amorphous In-Ga-Zn oxide (In:Ga:Zn = 3:1:1), O atom (bonded to 4 In; 2.98 Å from the defect) at an O vacancy (charge 0; the missing O was bonded to 3 In; nearest metals In at 1.9 Å, In at 1.9 Å, In at 2.0 Å, Ga at 3.5 Å and In at 3.8 Å) by r²SCAN (remark: not checked against measurements; a learned potential made the glass; with the core hole its sign may differ) => initial-state O 1s binding-energy shift (relative to its element's mean in the defect-free film) 0.45 eV, initial-state O 1s binding-energy shift (relative to the same atom without the defect) 0.19 eV
glassy AlOF, reaction Al(TMEDA)* + 3 F* → Al vacancy + AlF3(TMEDA)(g) (TMEDA = tetramethylethylenediamine) at a top Al atom (originally bonded to 4 F and 2 O), reconstructed surface, 1.39 nm² cell by HSE06-D3(BJ)//r2SCAN+rVV10 (remark: not checked against measurements; a state may be metastable; one site of one small amorphous model) => desorption energy of the etch product 4.64 eV
Si(001)-(2×1) with all other surface sites capped by H, reaction PH2C(CH3)3(g) → PHC(CH3)3* + H* (dissociative adsorption) at neighbouring atoms of two dimers in one row (bare Si and bare Si), surface supercell of 2.36 nm² by ωB97M-V//r2SCAN+rVV10 (remark: not checked against measurements) => adsorption energy before reaction (negative if bound) -1.82 eV, reaction energy (from the separated reactants to the product) -3.09 eV
InGaZnO4 (amorphous, quench rate = 270 K/ps), O atom (neighbours Ga at 1.82 Å (which has 4 O), In at 2.02 Å (6 O), Zn at 2.06 Å (5 O)), pristine structure from quench run 3, 1 eV line broadening, absolute energy scale set by the measured peak of ZnO by LAK with a full core hole on r2SCAN geometries (remark: such values missed their lab check; a learned potential made the glass) => onset of the O K-edge absorption (where the cross-section reaches 0.25 Mb) 531.71 eV, centroid of the O K-edge absorption (over 528 to 548 eV) 538.48 eV, peak energy of the O K-edge absorption (1st of 4 peaks) 533.1 eV, peak energy of the O K-edge absorption (2nd of 4 peaks) 535.1 eV, peak energy of the O K-edge absorption (3rd of 4 peaks) 539.7 eV, peak energy of the O K-edge absorption (4th of 4 peaks) 545.5 eV
a free-standing (111) film of 5 cation layers cut from cubic P-43m ZrO2, at +1.5% biaxial strain, bare, held to its symmetry by one-shot HSE06 on r2SCAN+rVV10 orbitals and geometries (remark: not checked against measurements; keeps its phase only while its symmetry is held) => surface energy (mean of both faces, relative to the equally strained crystal) 1.21 J/m2, energy relative to the bulk monoclinic (P21/c) phase without strain 493.0 meV per cation
Sb-substituted 3C-SiC (F-43m) at a doping level of 1.5×10²¹ atoms/cm³ (3.12% of C lattice positions), periodically doped with neutral impurities, r2SCAN cell parameters from before doping, excluding SOC by r²SCAN (remark: the same calculation in HSE06 missed its lab check) => calculated change in the band gap on doping (between the host-like band edges) -0.519 eV
amorphous Al2O3 film surface with an areal OH density of 7.2/nm², reaction O-H* + MoO2Cl2 → O-MoO2Cl* + HCl at a full inhibitor layer of acetylacetone (enol) (bound by Hacac + OH* → C5H7O2* + H2O; 3.6 per nm²), supercell area of 1.11 nm² by rev-vdW-DF2//r2SCAN+rVV10 (remark: not checked against measurements; one patch of a glass that a learned potential made; the slab has a lower form) => transition-state energy (relative to the separated reactants) 0.96 eV, activation barrier (from the adsorbed state) 1.30 eV, reaction energy (from the separated reactants to the adsorbed products) 0.72 eV, reaction energy (from the separated reactants to the separated products) 1.01 eV
Sb substituting for one Co atom at a depth of 0.1 Å in Co/Si-terminated CoSi(100), Sb displaced from the lattice site after relaxation by RPBE on rescaled rev-vdW-DF2 geometries (remark: the same calculation in rev-vdW-DF2 missed its lab check on pure metals; the clean slab may be magnetic; metastable, as the impurity lies lower away from the site) => substitution energy (Sb taken from gaseous SbH3 minus 3/2 H2, Co returned to ferromagnetic solid Co) -0.56 eV